Calculated properties

Task: estimate the DFT (r2SCAN) result for W3B4 (P-4m2, #115).
Answer: magnetization M 0.00 Bohr magnetons per atom